Calculated properties

compound	symmetry	case	theory	remark	result
NbMoTe4	#187	-	rVV10	-	density of states N(E) averaged over approximately EF ± 0.4 eV 0.469 states/eV per atom
SrSnP	#129	-	r2SCAN meta-GGA	doubtful: the average over energy may be far from the value at the Fermi level itself, and can even change the other way	density of states N(E) averaged over approximately EF ± 0.4 eV 0.244 states/eV per atom
(110)-oriented NiAg2Al3 surface	#123	d_slab = 8.4 Å	r2SCAN meta-GGA	-	density of states N(E) averaged over approximately EF ± 0.2 eV 0.318 states/eV per atom
(11-20)-oriented ordered TiPtGe0.5Si0.5 surface	#160	d_slab = 10.4 Å	r2SCAN meta-GGA	-	E_vac − E_CBM 4.1 eV
ordered Cd0.5Zn0.5O	#156	-	GGA-PBE	doubtful: so small a gap may close between the k-points	calculated band gap 0.1 eV
ordered PtS0.5SeTe0.5	#6	-	PBE+D3(BJ)	-	compression modulus 66 GPa
Ta2W3Mo2	#42	substitutional Nb on the W site (next to 4 Mo and 4 W), 8.33% Nb doping	GGA-PBEsol	-	density of states N(E) averaged over approximately EF ± 0.4 eV 0.536 states/eV per atom
TiCoGe	#189	-	GGA-PBE	-	density of states N(E) averaged over approximately EF ± 0.4 eV 0.808 states/eV per atom; spin polarisation in the vicinity of the Fermi level 4.95 %; max. atomic spin moment ms 0.292 Bohr magnetons
CdZn3O4	P3m1	(11-20) surface, 6.7 Å film	PBEsol+D3	doubtful: it includes the strain energy of another functional's geometry	surface energy 1.3 J/m^2
Hf2TiSiO8	#119	-	GGA-PBE	-	average high-frequency dielectric constant 4.458; long-wavelength index of refraction (isotropic average) 2.111; signed birefringence (nε − nω) 0.155
ordered Si0.125Ge0.875	#146	-	MS2	doubtful: it includes the strain energy of another functional's geometry	ΔH_mix from the Ia-3 end members Si and Ge 14.55 meV atom⁻¹
(010)-oriented ordered NiGe0.5Si0.5 surface	#26	d_slab = 5.6 Å	revPBE	-	calculated band gap 0.0 eV
ordered Ga0.25Al0.75N	#6	neutral Ga-on-Al antisite (site 1 of 3), supercell of 32 atoms	GGA-PBEsol	-	mean outward relaxation of the nearest neighbours around the defect 0.046 angstrom; maximum host-atom displacement 0.053 angstrom
(11-20)-oriented CdHgZnSe3 surface	#156	d_slab = 6.4 Å	PET-OMat-S (machine-learned potential)	-	surface energy 0.2 J/m^2
(100)-oriented CaN2 surface	#139	d_slab = 5.3 Å	DFT-LDA	-	work function Φ 2.9 eV
Ba2HfTaO6	#123	substitutional N on the O site (next to 2 Ta), 8.33% N doping	GGA-PBE	-	density of states N(E) averaged over approximately EF ± 0.4 eV 0.133 states/eV per atom